Crystal, Theory, log10 of the burst (telegraph) noise in µV
fourfold-coordinated vacancy adjacent to Al in a 3 nm HfO2 film on 1.6 nm of SiO2 with a +0.4 V dipole, HSE06 trap levels in a Markov noise model with charge-sheet steps, 2.54